DFT results

compound, symmetry, case, functional, remark, result
α-quartz SiO2, No. 154, "Si self-interstitial, charge +2, atom: O with 3 Si at 1.74 to 1.78 Å, 1.8 Å from the defect", r2SCAN ΔSCF, such values missed their lab check, O 1s core-level shift relative to the perfect crystal 3.57 eV; initial-state contribution to the O 1s core-level shift relative to the perfect crystal 3.92 eV; final-state contribution to the O 1s core-level shift relative to the perfect crystal -0.35 eV
amorphous InGaZnO4 of low density (5.24 g/cm³), -, hydroxyl's O at interstitial H (charge +1), HSE06 ΔSCF on r2SCAN geometries, "a learned potential made the glass; without the cell's charged background, about 0.2 eV higher per unit of positive charge; some sites aren't minima in HSE06; some sites include a lasting rearrangement of the glass", "O 1s XPS binding energy shift from the oxygen average of the defect-free film, mean of the 3 sites coordinated to 1 In and 1 Ga 1.68 eV; O 1s core-level shift (CLS) averaged over the 3 sites with 1 In, 1 Ga and 1 Zn as bonded neighbours, referenced to the mean O binding energy in the defect-free film 2.05 eV; O 1s XPS binding energy shift from the oxygen average of the defect-free film, mean of the 3 sites coordinated to 1 In and 2 Zn 2.12 eV"